Formula  System  Functional  Remark  O_i migration barrier, [-101] direction [eV]  O_i migration barrier, [1-21] direction [eV]
O transport along the coincidence interface of Ir(111) with TaN(0001) of WC type, N-terminated  16:13 lattice match, 13.9° rotation, strains of 2.7% and 2.7% in TaN  RPBE  the same calculation in r2SCAN missed its lab check; an idealized interface; metastable, as the host can rebuild around the defect; some host atoms leave their sites in the lowest form  1.66  1.66